Simulation summary

[RPBE] AuGaCl4 (C2/m): effective mass of electrons = 0.48 m₀
[PBE] Ga3ScO6 (R3): effective mass of electrons = 0.31 m₀